Calculated properties

| Compound | Space group | System | Method | Remark | Result |
|---|---|---|---|---|---|
| SbSc | P6<sub>3</sub>/mmc | at 1 GPa | GGA-PBEsol | - | ρ<sub>ph</sub>(300 K) in the ab plane 14.85 μΩ·cm; phonon contribution to the c-axis resistivity at 300 K 25.07 μΩ·cm; electron-phonon mass enhancement parameter λ 0.103; electron mean free path λ (300 K) 23.73 nm |
| AgCuF6 | P312 | - | r²SCAN | doubtful | hole conductivity effective mass (directional harmonic mean) 1.638 mₑ |
| UNI | P4/nmm | - | r²SCAN+D3(BJ) | doubtful | N(E) within ~0.2 eV of E<sub>F</sub> 0.559 states/eV per atom; spin polarization near E<sub>F</sub> 100 % |
| CaCrF<sub>6</sub> | R-3m | - | PBEsol+SOC | - | calculated energy band gap 0.0 eV |
| CaZn2As2 | P-3m1 | -3% biaxial strain in the (0001) plane, other dimensions held | DFT-LDA | - | average electron effective mass 0.29 mₑ |
| Au5Cu | P-3m1 | - | r²SCAN | - | ρ<sub>ph</sub>(300 K) in the ab plane 3.265 μΩ·cm; phonon contribution to the c-axis resistivity at 300 K 4.465 μΩ·cm; electron-phonon mass enhancement parameter λ 0.238; electron mean free path λ (300 K) 25.30 nm |
| Be<sub>3</sub>Se<sub>4</sub>Zn | P-43m | - | optB88-vdW | - | min. optical phonon freq. at Γ (imag. as negative) 99.99 cm-1 |
| Au<sub>2</sub>F<sub>8</sub>LiNa | C2/m | +2.4% biaxial strain in the (001) plane | HSE | - | a-axis length 9.557 Å; unit cell dimension b 6.750 Å; c 7.224 Å; density 5.224 g/cm3; average nearest-neighbor distance ⟨d<sub>NN</sub>⟩ 1.946 Å; minimum distance from F to its nearest neighbors 1.911 Å |
| GeInSb<sub>2</sub> | R-3m | - | LAK | - | N(E) within ~0.2 eV of E<sub>F</sub> 0.531 states/eV per atom; mean magnitude of the group velocity on the Fermi surface 9.368 10⁵ m/s |
| Cu3PtGa4 | P4/mmm | - | r²SCAN | - | volume per atom 14 Å³ per atom |
| Nb<sub>5</sub>Sc | Cmmm | - | GGA-PBEsol | - | compression modulus 146 GPa |
| BaIr2O6 | P-31m | - | r²SCAN | - | N(E) within ~0.4 eV of E<sub>F</sub> 0.518 states/eV per atom |
| CdCsGaHgSe<sub>4</sub> | C2 | - | GGA-PBEsol | - | E<sub>f</sub> -0.6 eV per atom |
| Br<sub>6</sub>K<sub>2</sub>Th | P-31m | +2% uniaxial strain along [11-20] | HSEsol | - | calculated energy band gap 5.5 eV |
| Ba<sub>2</sub>CdIn | Fm-3m | - | r²SCAN | without LO-TO splitting | ω<sub>max</sub>(Γ) 89 cm-1 |
| CdMg<sub>2</sub>Se<sub>4</sub>Zn | R3m | - | HSE | - | min. optical phonon freq. at Γ (imag. as negative) 32.33 cm-1 |
| Ni2Ge | P63/mmc | -1% biaxial strain in the (0001) plane | r²SCAN | without LO-TO splitting | ω<sub>max</sub>(Γ) 313 cm-1 |
| CMo<sub>2</sub>Si<sub>2</sub>Sr | P4/mmm | - | r²SCAN | - | N(E) within ~0.4 eV of E<sub>F</sub> 0.422 states/eV per atom |
| V2TaSn | Cmcm | - | AM05 | doubtful: it includes the strain energy of another functional's geometry | E<sub>f</sub> -0.1 eV per atom |
| B<sub>2</sub>LaRu<sub>2</sub> | I4/mmm | - | r²SCAN | - | (ρλ)_c 42.94 10⁻¹⁶ Ω m² |
| MoNbSi<sub>2</sub> | P3m1 | on the lattice of NbMoAs2 | mBEEF | - | N(E) within ~0.2 eV of E<sub>F</sub> 0.592 states/eV per atom |
| P<sub>2</sub>W | Immm | - | HSEsol | - | N(E) within ~0.2 eV of E<sub>F</sub> 0.350 states/eV per atom |
| CoHfNiSi<sub>3</sub> | R3m | at 2 GPa | PET-OMat-S (machine-learned potential) | - | min. optical phonon freq. at Γ (imag. as negative) 107.7 cm-1 |
| BeS<sub>5</sub>Zn<sub>4</sub> | I-4m2 | +2.4% biaxial strain in the (001) plane | PET-OMAD-S+D3(BJ) (machine-learned potential) | without LO-TO splitting | ω<sub>max</sub>(Γ) 553 cm-1 |